PtNiGeSi (Pm, monoclinic), -1.5% biaxial strain in the (001) plane by PBE -> maximum first-shell bond length around platinum 2.989 Å, lattice strain perpendicular to the (001) planes 1.630 %
PbBi2SnO6 (R3) by MACE-MPA-0 (machine-learned potential) -> volume per atom 16.4 A^3/atom